First-principles data

Calculations on the (11-20) surface plane of hexagonal ordered ScTe₀.₅Se₀.₅ (space group P-6m2, no. 187) (thickness t = 3.9 Å) with HISS yield a work function of 3.6 eV.
With r2SCAN, we obtain for the (11-20) surface plane of trigonal CsYMnBr₆ (space group P312, no. 149) (thickness t = 14.0 Å) an ionization energy of 6.6 eV.